Computed values

* Mg8TiSi3Se16 (space group Pm): r²SCAN+rVV10 theoretical bandgap energy 1.88 eV